Simulation summary

DFT-r2SCAN predicts that Ag12ZnSn3 (P4/mmm, No. 123) has an elastic constant (C11) of 111 GPa, an elastic constant (C12) of 75.5 GPa, an elastic constant (C13) of 86.3 GPa, an elastic constant (C33) of 104 GPa, an elastic constant (C44) of 34.2 GPa and an elastic constant (C66) of 27.8 GPa.